Computed values

With SevenNet-0 (machine-learned potential), we obtain for CdPbO3 (R-3) (on the lattice of CdSnO3) a lowest optical phonon at the zone centre (negative if imaginary) of 83.67 cm⁻¹.
Calculations on In3AlAs2Sb2 (P3m1) with r2SCAN yield a lowest optical phonon at the zone centre (negative if imaginary) of 28.75 cm⁻¹, a mean lattice thermal conductivity at 300 K of 9.122 W/(m K), a lattice thermal conductivity across the c axis at 300 K of 10.30 W/(m K) and a mean lattice thermal conductivity at 300 K with a single isotope of each element of 9.147 W/(m K).
Calculations on BaMg2PtAu (I4mm) with HSE06 yield a lowest optical phonon at the zone centre (negative if imaginary) of 71.37 cm⁻¹.
Calculations on LaAgN (P4/nmm) with PBEsol yield a lowest optical phonon at the zone centre (negative if imaginary) of 78.30 cm⁻¹.
With r2SCAN, we obtain for Zn4As2IBr (I-4) a lowest optical phonon at the zone centre (negative if imaginary) of 30.91 cm⁻¹, a mean electronic relative permittivity of 6.654 and a long-wavelength refractive index (mean over directions) of 2.580.
Calculations on CdZn5SSe5 (Cm) (+2.4% shear strain between [001] and [010]) with r2SCAN yield a lowest optical phonon at the zone centre (negative if imaginary) of 39.48 cm⁻¹.
Calculations on MgCdHg2Se4 (I-42m) with LDA yield a lowest optical phonon at the zone centre (negative if imaginary) of 13.64 cm⁻¹.
Calculations on ZnPd5As (P4/mmm) with AM05 yield a lowest optical phonon at the zone centre (negative if imaginary) of 91.29 cm⁻¹.
Calculations on CuMnSb (P4/nmm) with MACE-MPA-0 (machine-learned potential) yield a lowest optical phonon at the zone centre (negative if imaginary) of 59.04 cm⁻¹.
Calculations on Pb3W2N6 (I4/mmm) (on the lattice of Ca3W2N6) with PBEsol yield a lowest optical phonon at the zone centre (negative if imaginary) of 41.91 cm⁻¹.
Calculations on AlNbO4 (I41md) with HSE12s yield a lowest optical phonon at the zone centre (negative if imaginary) of 96.33 cm⁻¹.
With SevenNet-l3i5 (machine-learned potential), we obtain for 15R-SiC a lowest optical phonon at the zone centre (negative if imaginary) of 141.6 cm⁻¹.
With PET-OMat-S (machine-learned potential), we obtain for Sr3Ca3CoCu2Al3 (Cm) (at 0.5 GPa) a lowest optical phonon at the zone centre (negative if imaginary) of 68.34 cm⁻¹.
Calculations on MnCo2Al (Fm-3m) with HSE06 (remark: doubtful) yield a lowest optical phonon at the zone centre (negative if imaginary) of 182.0 cm⁻¹.
Calculations on Ra2YMoO6 (Fm-3m) with PBEsol yield a lowest optical phonon at the zone centre (negative if imaginary) of 85.19 cm⁻¹.
With r2SCAN, we obtain for CsI2 (C2/m) (-2% biaxial strain in the (100) plane) a lowest optical phonon at the zone centre (negative if imaginary) of 15.06 cm⁻¹, a mean electronic relative permittivity of 4.188 and a long-wavelength refractive index (mean over directions) of 2.046.